Calculated properties

hydroxylated m-HfO2(-111) slab with 2.3 singly coordinated and 2.3 bridge-bonded OH groups per nm² of surface, surface Hf atom (bonded to 6 O, and to O of the adsorbate; 2.0 Å below the adsorbate-free surface's top heavy atom) beside intact adsorbed acetone, adsorption density 0.76 nm⁻²; r2SCAN ΔSCF on r2SCAN+rVV10 geometries (remark: its lab check passed, but had no case like this; a bond of the surface opens; less sure for a transition metal in a compound); Hf 4f7/2 BE shift from the substrate signal: -0.02 eV; ΔBE_initial(Hf 4f7/2) vs. substrate peak: -0.11 eV; final-state contribution to the Hf 4f7/2 core-level shift relative to the substrate peak: 0.09 eV